At the PBEsol on HSE06 geometries level, a N–Sn defect pair (N$_{\mathrm{i}}$–Sn$_{\mathrm{Hf}}$) in monoclinic HfO$_2$ (charge 0, spin 1/2, about C1 symmetry, nucleus: O with 1 N at 1.32 Å and 2 Hf at 2.15 to 2.48 Å, part of the defect, 1.32 Å from the atom with the most spin) shows a ¹⁷O Fermi contact term of -17.2 MHz, an axial component of the ¹⁷O hyperfine tensor, (A∥ − A$_{iso}$)/2 of -60.3 MHz, a ¹⁷O quadrupole coupling constant of -9.31 MHz and a Voronoi spin population of the atom of 0.351 electrons. According to DD-PBE0 on HSE06 geometries, La on Al's site next to interstitial O in α-Al2O3 [R-3c] (charge -1, spin 1/2, about C1 symmetry, nucleus: O with 3 Al at 1.79 to 1.86 Å and 1 La at 2.55 Å, 2.13 Å from the atom with the most spin) (remark: this charge is never the stable one) has a ¹⁷O Fermi contact term of -24.6 MHz, an axial component of the ¹⁷O hyperfine tensor, (A∥ − A$_{iso}$)/2 of -8.86 MHz, a ¹⁷O quadrupole coupling constant of 3.05 MHz and a Voronoi spin population of the atom of 0.047 electrons.